First-principles data

Q: What does r²SCAN, from the Fermi surface give for trigonal Fe2Co (P-3m1)?
A: The average plasma frequency is 6.05 eV.

Q: What does HSE give for cubic CsAgTe (P213)?
A: The calculated VBM–CBM gap is 1.89 eV.

Task: estimate the a fit to the RPA's screening (on r²SCAN's bands) result for tetragonal Li4Al2SbTe2I3 (P-4m2).
Answer: screening parameter μ 1.10 Å⁻¹

Task: estimate the r²SCAN result for the cubic Ti4Co7Si4 (111) surface (P-43m).
Answer: specific surface energy 2.48 J/m2